Simulation summary

Q: What does AFQMC on cohesion (with the RPA's size correction) give for LiBe4N3 (space group P3m1)?
A: The auxiliary-field QMC cohesive energy E_coh is 4.88 eV atom⁻¹ and the correlation fraction of the cohesive energy (E_coh^corr/E_coh) is 31 %.

Task: estimate the AFQMC on cohesion (with the RPA's size correction) result for monoclinic MoB2O6 (space group No. 8).
Answer: auxiliary-field QMC cohesive energy E_coh 6.05 eV atom⁻¹ and correlation fraction of the cohesive energy (E_coh^corr/E_coh) 40 %

Task: estimate the AFQMC on cohesion (with the RPA's size correction) result for tetragonal CuGa2PN4 (space group No. 121).
Answer: auxiliary-field QMC cohesive energy E_coh 4.57 eV atom⁻¹ and correlation fraction of the cohesive energy (E_coh^corr/E_coh) 50 %

Q: What does AFQMC on cohesion (with the RPA's size correction) give for orthorhombic MgB2C2 (space group No. 58)?
A: The auxiliary-field QMC cohesive energy E_coh is 5.92 eV atom⁻¹ and the correlation fraction of the cohesive energy (E_coh^corr/E_coh) is 26 %.

Q: What does AFQMC on cohesion (with the RPA's size correction) give for tetragonal NaSbN2 (space group No. 122)?
A: The auxiliary-field QMC cohesive energy E_coh is 3.31 eV atom⁻¹ and the correlation fraction of the cohesive energy (E_coh^corr/E_coh) is 68 %.

Task: estimate the AFQMC on cohesion (with the RPA's size correction) result for tetragonal CsAuBr3 perovskite (space group I4/mmm).
Answer: auxiliary-field QMC cohesive energy E_coh 2.71 eV atom⁻¹ and correlation fraction of the cohesive energy (E_coh^corr/E_coh) 47 %

Q: What does AFQMC on cohesion (with the RPA's size correction) give for common salt (NaCl)?
A: The auxiliary-field QMC cohesive energy E_coh is 3.38 eV atom⁻¹ and the correlation fraction of the cohesive energy (E_coh^corr/E_coh) is 25 %.
Measurements on it find a cohesive energy of 640.15 kJ/mol (298 K).

Task: estimate the AFQMC on cohesion (with the RPA's size correction) result for zinc-blende AlP (space group F-43m).
Answer: auxiliary-field QMC cohesive energy E_coh 4.32 eV atom⁻¹ and correlation fraction of the cohesive energy (E_coh^corr/E_coh) 38 %
When it is measured, the cohesive energy is 4.21 eV per atom (zincblende).

Task: estimate the AFQMC on cohesion (with the RPA's size correction) result for tetragonal LiAsN2 (space group No. 122).
Answer: auxiliary-field QMC cohesive energy E_coh 3.86 eV atom⁻¹ and correlation fraction of the cohesive energy (E_coh^corr/E_coh) 57 %